Calculated properties

PdTi2ZrO in I4/mcm; DFT-r2SCAN; per-atom electron population of the occupied Zr(4d) states 3.0; occupied Zr 4d band center relative to the Fermi level -2.47 eV; per-atom electron population of the occupied Ti(3d) states 2.8; occupied Ti 3d band center relative to the Fermi level -1.79 eV; per-atom electron population of the occupied Pd(4d) states 9.1; occupied Pd 4d band center relative to the Fermi level -4.05 eV
NbNi14Sb in P4/mmm; DFT-r2SCAN; fractional change in magnetic moment per fractional change in volume 1.30; bulk modulus −V(∂P/∂V) 208 GPa